{"formula": "Hf₆Fe₁₆Si₇", "sg": "Fm3̄m", "xc": "r²SCAN", "maximum magnetic moment on an individual atom [μB]": 2.40, "saturation magnetization [T]": 0.00, "Fermi-level spin polarization magnitude [%]": 0.00, "min(E_non-FM) − EFM [meV per magnetic atom]": -18}